Relaxed structures from a DFT study of these cases:
- MoO2Cl2 adsorbed on a full inhibitor layer of (dimethylamino)dimethyl(3,3,3-trifluoropropyl)silane (bound by SiMe2(C2H4CF3)(NMe2) + H* → SiC5H10F3* + C2H7N; 1.8 per nm²) on amorphous Al2O3 with 7.2 OH per nm²
- the reaction O-H* + MoO2Cl2 → O-MoO2Cl* + HCl at a full inhibitor layer of (dimethylamino)dimethyl(3,3,3-trifluoropropyl)silane (bound by SiMe2(C2H4CF3)(NMe2) + H* → SiC5H10F3* + C2H7N; 1.8 per nm²) on amorphous Al2O3 with 7.2 OH per nm²
- the reaction O-[C5H10F3Si]* + MoO2Cl2 → O-MoOCl2(O[C5H10F3Si])* at a full inhibitor layer of (dimethylamino)dimethyl(3,3,3-trifluoropropyl)silane (bound by SiMe2(C2H4CF3)(NMe2) + H* → SiC5H10F3* + C2H7N; 1.8 per nm²) on amorphous Al2O3 with 7.2 OH per nm²
- MoO2Cl2 adsorbed on a full inhibitor layer of (dimethylamino)dimethyl(3,3,3-trifluoropropyl)silane (bound by SiMe2(C2H4CF3)(NMe2) + H* → SiC5H10F3* + C2H7N; 1.8 per nm²), less one molecule per cell, on amorphous Al2O3 with 7.2 OH per nm²
- the reaction O-H* + MoO2Cl2 → O-MoO2Cl* + HCl at a full inhibitor layer of (dimethylamino)dimethyl(3,3,3-trifluoropropyl)silane (bound by SiMe2(C2H4CF3)(NMe2) + H* → SiC5H10F3* + C2H7N; 1.8 per nm²), less one molecule per cell, on amorphous Al2O3 with 7.2 OH per nm²
- the reaction O-[C5H10F3Si]* + MoO2Cl2 → O-MoO2Cl* + [C5H10F3Si]Cl at a full inhibitor layer of (dimethylamino)dimethyl(3,3,3-trifluoropropyl)silane (bound by SiMe2(C2H4CF3)(NMe2) + H* → SiC5H10F3* + C2H7N; 1.8 per nm²), less one molecule per cell, on amorphous Al2O3 with 7.2 OH per nm²

They can include metastable forms and reference structures, such as a clean host or a free molecule. Learned potentials proposed many of the starting structures, and made any amorphous part.

A slab (Al36C5Cl2F3H23MoO63Si), relaxed in r2SCAN+rVV10 with the first 52 atoms held:
134
Lattice="10.3634 0 0 -0.0736 10.699 0 0 0 27.5" pbc="T T F"
H 0.559 4.656 6
H 9.607 0.713 6.199
H 5.632 10.403 6.731
O 0.467 5.129 6.829
O 9.748 10.666 6.761
H 9.216 6.821 7.071
O 5.081 10.394 7.52
H 5.85 3.325 7.611
H 1.074 0.032 7.696
O 8.667 6.339 7.703
O 9.895 2.857 7.856
O 7.309 9.059 7.923
O 7.394 1.112 8.008
O 5.21 2.731 8.013
O 2.407 3.369 8.13
Al 9.449 4.684 8.081
Al 1.776 5.05 8.104
O 2.843 6.349 8.106
Al 8.641 10.293 8.097
O 1.708 0.529 8.281
Al 1.059 2.227 8.485
Al 5.694 1.061 8.626
O 7.882 4.029 8.639
O 9.609 8.793 8.656
Al 8.473 2.212 8.85
Al 5.698 9.097 8.78
Al 8.071 7.672 8.858
O 3.776 9.044 9.201
Al 3.864 3.176 9.336
O 0.419 4.942 9.326
O 9.387 0.712 9.424
Al 3.141 7.388 9.432
O 4.031 1.361 9.509
O 6.329 7.542 9.528
Al 2.936 10.63 9.5
O 5.972 10.427 9.972
Al 6.879 4.149 10.114
O 0.801 2.328 10.245
O 5.134 4.168 10.174
Al 10.305 8.272 10.16
O 1.593 7.613 10.329
O 9.011 7.104 10.36
O 7.605 2.534 10.503
O 2.728 4.054 10.619
Al 0.226 0.58 10.739
O 4.096 6.629 10.674
Al 0.954 4.024 10.781
O 1.936 10.629 10.955
O 7.274 5.504 11.122
Al 5.875 6.843 11.183
O 9.971 9.604 11.252
Al 4.009 4.947 11.604
Al 5.909 10.109 11.632
Al 8.885 5.937 11.714
O 10.052 4.55 11.958
Al 8.024 1.819 12.089
Al 1.985 7.257 12.07
O 9.748 1.321 12.218
O 6.382 8.441 12.192
O 4.402 10.53 12.453
O 6.886 0.559 12.58
O 2.478 5.649 12.573
O 5.227 5.981 12.624
O 0.27 7.428 12.666
Al 2.573 10.401 12.704
O 4.522 3.562 12.754
Al 10.096 9.134 12.895
O 2.737 8.519 13.037
O 7.656 3.12 13.195
O 2.302 1.442 13.318
O 8.598 5.93 13.531
O 0.891 10.219 13.544
Al 0.402 1.2 13.724
Al 3.487 2.605 13.826
Al 6.02 3.341 13.77
Al 9.636 4.367 13.822
Al 7.06 8.487 13.88
O 8.809 8.63 13.942
Al 5.354 0.25 13.989
Al 2.26 5.369 14.317
Al 5.132 6.14 14.33
O 0.278 2.912 14.363
Al 9.947 7.037 14.434
O 5.064 1.909 14.487
O 0.54 5.513 14.539
H 1.209 3.254 14.678
O 2.63 3.758 14.791
O 6.48 7.147 14.836
O 6.572 9.975 14.775
O 3.736 10.052 14.796
O 9.394 0.9 14.932
O 6.036 4.708 14.896
O 3.489 6.608 14.887
Al 2.831 8.349 14.882
Al 7.621 5.639 15.227
O 0.999 8.045 15.192
O 8.651 4.144 15.379
H 3.446 10.575 15.572
Al 8.011 10.64 15.647
Al 9.147 2.495 15.844
O 8.894 6.8 15.927
H 0.761 8.268 16.102
O 7.558 1.567 16.299
H 8.602 7.649 16.335
H 6.8 1.825 16.824
O 2.994 8.571 16.753
O 8.436 9.404 16.775
O 2.585 0.547 16.924
O 10.098 2.477 17.262
F 6.891 5.505 17.272
H 2.215 4.619 17.387
H 9.164 9.563 17.389
H 9.705 5.375 17.636
H 2.666 2.96 17.683
Mo 2.356 9.82 17.86
C 2.141 3.81 18.123
O 0.684 9.54 18.066
Si 0.364 3.342 18.475
H 7.882 3.666 18.622
C 9.689 4.909 18.628
C 7.246 5.652 18.634
H 2.442 6.147 18.732
F 7.66 6.905 18.764
H 2.674 4.091 19.035
C 8.248 4.61 19.042
F 6.076 5.53 19.272
H 10.124 5.636 19.32
Cl 2.404 7.056 19.641
Cl 3.496 10.262 19.783
H 0.918 1.457 19.979
C 0.287 2.347 20.052
H 8.163 4.52 20.127
H 9.635 2.002 20.259
H 0.633 2.923 20.914

A slab (Al36C5ClF3H22MoO63Si), relaxed in r2SCAN+rVV10 with the first 52 atoms held:
132
Lattice="10.3634 0 0 -0.0736 10.699 0 0 0 27.5" pbc="T T F"
H 0.559 4.656 6
H 9.607 0.713 6.199
H 5.632 10.403 6.731
O 0.467 5.129 6.829
O 9.748 10.666 6.761
H 9.216 6.821 7.071
O 5.081 10.394 7.52
H 5.85 3.325 7.611
H 1.074 0.032 7.696
O 8.667 6.339 7.703
O 9.895 2.857 7.856
O 7.309 9.059 7.923
O 7.394 1.112 8.008
O 5.21 2.731 8.013
O 2.407 3.369 8.13
Al 9.449 4.684 8.081
Al 1.776 5.05 8.104
O 2.843 6.349 8.106
Al 8.641 10.293 8.097
O 1.708 0.529 8.281
Al 1.059 2.227 8.485
Al 5.694 1.061 8.626
O 7.882 4.029 8.639
O 9.609 8.793 8.656
Al 8.473 2.212 8.85
Al 5.698 9.097 8.78
Al 8.071 7.672 8.858
O 3.776 9.044 9.201
Al 3.864 3.176 9.336
O 0.419 4.942 9.326
O 9.387 0.712 9.424
Al 3.141 7.388 9.432
O 4.031 1.361 9.509
O 6.329 7.542 9.528
Al 2.936 10.63 9.5
O 5.972 10.427 9.972
Al 6.879 4.149 10.114
O 0.801 2.328 10.245
O 5.134 4.168 10.174
Al 10.305 8.272 10.16
O 1.593 7.613 10.329
O 9.011 7.104 10.36
O 7.605 2.534 10.503
O 2.728 4.054 10.619
Al 0.226 0.58 10.739
O 4.096 6.629 10.674
Al 0.954 4.024 10.781
O 1.936 10.629 10.955
O 7.274 5.504 11.122
Al 5.875 6.843 11.183
O 9.971 9.604 11.252
Al 4.009 4.947 11.604
Al 5.899 10.113 11.638
Al 8.884 5.936 11.714
O 10.054 4.552 11.956
Al 8.023 1.818 12.089
Al 1.993 7.26 12.074
O 9.747 1.319 12.217
O 6.379 8.446 12.198
O 4.397 10.524 12.491
O 6.882 0.561 12.579
O 2.479 5.648 12.569
O 5.231 5.976 12.619
O 0.28 7.431 12.667
Al 2.561 10.402 12.691
O 4.528 3.557 12.754
Al 10.099 9.132 12.894
O 2.746 8.529 13.046
O 7.661 3.118 13.193
O 2.313 1.43 13.325
O 8.606 5.933 13.53
O 0.89 10.223 13.535
Al 0.403 1.203 13.72
Al 3.499 2.594 13.824
Al 6.027 3.337 13.77
Al 9.646 4.373 13.821
Al 7.069 8.495 13.886
O 8.817 8.63 13.944
Al 5.363 0.242 14.016
O 0.288 2.917 14.346
Al 2.267 5.357 14.314
Al 5.144 6.135 14.325
Al 9.961 7.043 14.442
O 5.074 1.907 14.495
O 0.55 5.519 14.536
H 1.228 3.255 14.662
O 2.626 3.742 14.779
O 6.485 7.15 14.831
O 6.602 9.987 14.788
O 9.422 0.905 14.949
O 6.049 4.707 14.892
O 3.498 6.589 14.865
Al 2.848 8.323 14.886
O 3.802 10.001 14.892
Al 7.631 5.64 15.22
O 1.01 8.064 15.188
O 8.663 4.148 15.376
Al 8.036 10.651 15.665
H 3.665 10.422 15.76
Al 9.188 2.511 15.853
O 8.899 6.801 15.927
H 0.749 8.376 16.069
O 7.606 1.578 16.335
H 8.608 7.648 16.34
H 6.84 1.846 16.843
O 3.037 8.422 16.761
O 8.457 9.405 16.784
O 10.187 2.534 17.238
H 2.071 4.918 17.325
F 6.874 5.523 17.272
H 9.206 9.55 17.376
O 3.046 0.373 17.518
H 2.78 3.346 17.693
H 9.637 5.423 17.667
O 0.741 9.469 17.944
Mo 2.451 9.526 18.023
C 2.115 4.124 18.076
Si 0.417 3.444 18.442
H 7.867 3.625 18.564
C 9.63 4.925 18.643
C 7.178 5.593 18.65
F 7.556 6.848 18.866
H 2.567 4.548 18.977
C 8.199 4.559 19.029
F 5.993 5.406 19.241
H 10.029 5.649 19.359
H 1.186 1.599 19.89
C 0.466 2.414 20
H 8.103 4.42 20.109
Cl 3.223 9.018 20.092
H 9.858 1.961 20.215
H 0.767 3.003 20.871

A slab (Al36C5F3H23O61Si), relaxed in r2SCAN+rVV10 with the first 52 atoms held:
129
Lattice="10.3634 0 0 -0.0736 10.699 0 0 0 27.5" pbc="T T F"
H 0.559 4.656 6
H 9.607 0.713 6.199
H 5.632 10.403 6.731
O 0.467 5.129 6.829
O 9.748 10.666 6.761
H 9.216 6.821 7.071
O 5.081 10.394 7.52
H 5.85 3.325 7.611
H 1.074 0.032 7.696
O 8.667 6.339 7.703
O 9.895 2.857 7.856
O 7.309 9.059 7.923
O 7.394 1.112 8.008
O 5.21 2.731 8.013
O 2.407 3.369 8.13
Al 9.449 4.684 8.081
Al 1.776 5.05 8.104
O 2.843 6.349 8.106
Al 8.641 10.293 8.097
O 1.708 0.529 8.281
Al 1.059 2.227 8.485
Al 5.694 1.061 8.626
O 7.882 4.029 8.639
O 9.609 8.793 8.656
Al 8.473 2.212 8.85
Al 5.698 9.097 8.78
Al 8.071 7.672 8.858
O 3.776 9.044 9.201
Al 3.864 3.176 9.336
O 0.419 4.942 9.326
O 9.387 0.712 9.424
Al 3.141 7.388 9.432
O 4.031 1.361 9.509
O 6.329 7.542 9.528
Al 2.936 10.63 9.5
O 5.972 10.427 9.972
Al 6.879 4.149 10.114
O 0.801 2.328 10.245
O 5.134 4.168 10.174
Al 10.305 8.272 10.16
O 1.593 7.613 10.329
O 9.011 7.104 10.36
O 7.605 2.534 10.503
O 2.728 4.054 10.619
Al 0.226 0.58 10.739
O 4.096 6.629 10.674
Al 0.954 4.024 10.781
O 1.936 10.629 10.955
O 7.274 5.504 11.122
Al 5.875 6.843 11.183
O 9.971 9.604 11.252
Al 4.009 4.947 11.604
Al 5.89 10.125 11.644
Al 8.891 5.935 11.699
O 10.049 4.543 11.947
Al 8.021 1.815 12.086
Al 1.989 7.264 12.083
O 9.749 1.323 12.219
O 6.371 8.451 12.196
O 4.39 10.534 12.508
O 6.897 0.553 12.573
O 2.476 5.646 12.57
O 5.235 5.969 12.619
O 0.266 7.42 12.658
Al 2.553 10.388 12.687
O 4.516 3.562 12.767
Al 10.092 9.12 12.895
O 2.738 8.528 13.063
O 7.646 3.121 13.183
O 2.312 1.417 13.332
O 8.604 5.925 13.507
O 0.882 10.214 13.53
Al 0.408 1.194 13.719
Al 3.495 2.583 13.832
Al 6.018 3.331 13.775
Al 9.66 4.354 13.799
Al 7.063 8.509 13.878
O 8.814 8.609 13.958
Al 5.336 0.227 14.056
O 0.292 2.908 14.347
Al 2.26 5.351 14.315
Al 5.129 6.138 14.324
O 5.078 1.911 14.503
O 0.537 5.505 14.515
Al 9.951 7.034 14.45
H 1.247 3.25 14.662
O 2.606 3.727 14.786
O 6.487 7.145 14.808
O 6.625 10 14.791
O 6.048 4.712 14.906
O 3.492 6.559 14.877
Al 2.844 8.323 14.933
O 3.89 9.972 14.921
O 9.439 0.899 14.962
Al 7.637 5.625 15.095
O 0.982 8.026 15.171
O 8.656 4.14 15.345
Al 8.038 10.67 15.672
Al 9.209 2.518 15.842
O 8.854 6.737 15.943
H 3.898 10.027 15.895
H 0.874 8.281 16.096
H 8.564 7.583 16.343
O 7.638 1.592 16.361
O 2.983 8.588 16.696
H 6.872 1.945 16.819
O 8.451 9.419 16.803
H 0.858 5.598 17.077
O 10.213 2.582 17.233
H 3.074 7.83 17.274
H 2.274 4.58 17.406
H 8.994 9.638 17.561
C 1.36 4.996 17.839
F 6.26 3.729 17.878
H 8.556 4.88 18.038
Si 0.22 3.633 18.415
H 1.64 5.65 18.67
H 8.113 2.399 19.045
C 8.951 4.419 18.951
C 6.525 3.735 19.222
H 1.945 2.266 19.54
C 7.959 3.387 19.494
F 6.178 4.954 19.665
H 9.084 5.233 19.668
C 0.993 2.71 19.839
F 5.669 2.851 19.771
H 0.349 1.899 20.19
H 8.06 3.265 20.574
H 1.189 3.373 20.686

A slab (Al36C5Cl2F3H23MoO63Si), relaxed in r2SCAN+rVV10 with the first 52 atoms held:
134
Lattice="10.3634 0 0 -0.0736 10.699 0 0 0 27.5" pbc="T T F"
H 0.559 4.656 6
H 9.607 0.713 6.199
H 5.632 10.403 6.731
O 0.467 5.129 6.829
O 9.748 10.666 6.761
H 9.216 6.821 7.071
O 5.081 10.394 7.52
H 5.85 3.325 7.611
H 1.074 0.032 7.696
O 8.667 6.339 7.703
O 9.895 2.857 7.856
O 7.309 9.059 7.923
O 7.394 1.112 8.008
O 5.21 2.731 8.013
O 2.407 3.369 8.13
Al 9.449 4.684 8.081
Al 1.776 5.05 8.104
O 2.843 6.349 8.106
Al 8.641 10.293 8.097
O 1.708 0.529 8.281
Al 1.059 2.227 8.485
Al 5.694 1.061 8.626
O 7.882 4.029 8.639
O 9.609 8.793 8.656
Al 8.473 2.212 8.85
Al 5.698 9.097 8.78
Al 8.071 7.672 8.858
O 3.776 9.044 9.201
Al 3.864 3.176 9.336
O 0.419 4.942 9.326
O 9.387 0.712 9.424
Al 3.141 7.388 9.432
O 4.031 1.361 9.509
O 6.329 7.542 9.528
Al 2.936 10.63 9.5
O 5.972 10.427 9.972
Al 6.879 4.149 10.114
O 0.801 2.328 10.245
O 5.134 4.168 10.174
Al 10.305 8.272 10.16
O 1.593 7.613 10.329
O 9.011 7.104 10.36
O 7.605 2.534 10.503
O 2.728 4.054 10.619
Al 0.226 0.58 10.739
O 4.096 6.629 10.674
Al 0.954 4.024 10.781
O 1.936 10.629 10.955
O 7.274 5.504 11.122
Al 5.875 6.843 11.183
O 9.971 9.604 11.252
Al 4.009 4.947 11.604
Al 5.892 10.125 11.641
Al 8.889 5.94 11.704
O 10.055 4.552 11.956
Al 8.033 1.812 12.094
Al 1.991 7.267 12.083
O 9.76 1.324 12.226
O 6.37 8.451 12.19
O 4.393 10.538 12.493
O 6.895 0.554 12.577
O 2.474 5.646 12.574
O 5.234 5.974 12.618
O 0.269 7.426 12.667
Al 2.559 10.395 12.68
O 4.503 3.578 12.788
Al 10.095 9.131 12.894
O 2.749 8.525 13.057
O 7.65 3.102 13.218
O 2.304 1.447 13.253
O 8.606 5.93 13.516
O 0.898 10.213 13.516
Al 0.443 1.19 13.736
Al 3.478 2.578 13.832
Al 6.01 3.334 13.784
Al 9.669 4.383 13.808
Al 7.061 8.514 13.868
O 8.811 8.626 13.95
Al 5.337 0.233 14.042
Al 2.261 5.358 14.318
Al 5.129 6.143 14.321
O 0.264 2.912 14.365
O 5.064 1.912 14.502
O 0.542 5.52 14.542
Al 9.962 7.056 14.457
H 1.254 3.263 14.669
O 2.559 3.715 14.793
O 6.481 7.157 14.804
O 6.61 9.995 14.793
O 9.386 0.892 14.914
O 6.051 4.719 14.901
O 3.493 6.558 14.886
Al 2.846 8.34 14.931
O 3.885 9.98 14.887
Al 7.628 5.658 15.121
O 0.987 8.054 15.177
O 8.659 4.171 15.377
Al 9.137 2.515 15.736
Al 8.028 10.642 15.668
O 8.857 6.785 15.93
H 3.836 10.103 15.851
O 1.732 0.796 15.968
H 0.883 8.322 16.101
H 8.573 7.643 16.319
O 7.642 1.585 16.367
O 2.983 8.598 16.7
O 8.476 9.42 16.81
H 6.938 1.887 16.942
O 10.243 2.493 17.157
H 3.28 7.872 17.247
Mo 1.182 1.291 17.501
H 9.15 9.651 17.461
H 1.385 4.796 17.646
F 6.37 5.907 17.603
F 6.411 3.759 17.905
H 8.922 4.508 17.959
H 8.865 6.22 18.245
H 1.467 6.463 18.234
O 0.415 10.629 18.252
C 1.485 5.411 18.543
Cl 3.01 2.055 18.612
C 6.375 4.943 18.566
C 8.847 5.254 18.756
H 2.456 5.204 18.999
F 5.183 5.009 19.179
C 7.534 5.093 19.513
Si 0.075 5.12 19.716
H 7.323 5.959 20.144
H 7.528 4.206 20.152
Cl 0.141 3.171 20.473
H 0.047 7.301 20.849
C 0.126 6.262 21.18
H 1.064 6.155 21.727
H 9.674 6.061 21.876

A slab (Al36ClH13MoO63), relaxed in r2SCAN+rVV10 with the first 52 atoms held:
114
Lattice="10.3634 0 0 -0.0736 10.699 0 0 0 27.5" pbc="T T F"
H 0.559 4.656 6
H 9.607 0.713 6.199
H 5.632 10.403 6.731
O 0.467 5.129 6.829
O 9.748 10.666 6.761
H 9.216 6.821 7.071
O 5.081 10.394 7.52
H 5.85 3.325 7.611
H 1.074 0.032 7.696
O 8.667 6.339 7.703
O 9.895 2.857 7.856
O 7.309 9.059 7.923
O 7.394 1.112 8.008
O 5.21 2.731 8.013
O 2.407 3.369 8.13
Al 9.449 4.684 8.081
Al 1.776 5.05 8.104
O 2.843 6.349 8.106
Al 8.641 10.293 8.097
O 1.708 0.529 8.281
Al 1.059 2.227 8.485
Al 5.694 1.061 8.626
O 7.882 4.029 8.639
O 9.609 8.793 8.656
Al 8.473 2.212 8.85
Al 5.698 9.097 8.78
Al 8.071 7.672 8.858
O 3.776 9.044 9.201
Al 3.864 3.176 9.336
O 0.419 4.942 9.326
O 9.387 0.712 9.424
Al 3.141 7.388 9.432
O 4.031 1.361 9.509
O 6.329 7.542 9.528
Al 2.936 10.63 9.5
O 5.972 10.427 9.972
Al 6.879 4.149 10.114
O 0.801 2.328 10.245
O 5.134 4.168 10.174
Al 10.305 8.272 10.16
O 1.593 7.613 10.329
O 9.011 7.104 10.36
O 7.605 2.534 10.503
O 2.728 4.054 10.619
Al 0.226 0.58 10.739
O 4.096 6.629 10.674
Al 0.954 4.024 10.781
O 1.936 10.629 10.955
O 7.274 5.504 11.122
Al 5.875 6.843 11.183
O 9.971 9.604 11.252
Al 4.009 4.947 11.604
Al 5.9 10.115 11.632
Al 8.891 5.932 11.707
O 10.072 4.561 11.967
Al 8.005 1.814 12.092
Al 1.983 7.279 12.077
O 9.724 1.319 12.198
O 6.366 8.441 12.181
O 4.393 10.552 12.439
O 6.891 0.541 12.582
O 2.465 5.651 12.563
O 5.235 5.968 12.621
O 0.278 7.446 12.692
Al 2.566 10.407 12.725
O 4.469 3.609 12.817
Al 10.095 9.153 12.905
O 2.753 8.517 13.056
O 2.256 1.498 13.227
O 7.593 3.095 13.208
O 8.624 5.932 13.519
O 0.891 10.248 13.536
Al 0.382 1.234 13.698
Al 3.469 2.558 13.802
Al 5.987 3.35 13.803
Al 9.712 4.382 13.843
Al 7.049 8.511 13.859
O 8.798 8.638 13.949
Al 5.299 0.245 14.003
Al 2.252 5.424 14.295
Al 5.126 6.156 14.324
O 0.16 2.882 14.383
O 5.032 1.919 14.491
Al 9.95 7.077 14.481
O 0.556 5.546 14.573
O 3.641 10.17 14.732
O 2.577 3.746 14.818
O 6.487 7.15 14.794
O 6.518 9.97 14.772
O 9.374 0.809 14.913
H 1.65 3.363 14.915
O 6.026 4.727 14.935
O 3.487 6.568 14.878
Al 2.84 8.385 14.93
Al 7.637 5.651 15.104
O 0.982 8.083 15.214
O 8.636 4.176 15.38
H 3.345 10.594 15.558
Al 7.957 10.629 15.641
Al 9.133 2.494 15.65
O 8.836 6.784 15.943
H 0.806 8.481 16.078
O 7.572 1.603 16.248
O 2.225 1.192 16.28
H 8.521 7.63 16.336
O 3.165 8.681 16.63
H 6.863 1.906 16.815
O 8.312 9.396 16.799
O 10.147 2.333 17.159
H 3.047 7.975 17.265
H 9.051 9.57 17.394
Mo 1.117 1.221 17.587
O 0.434 10.345 17.801
Cl 2.161 1.916 19.468
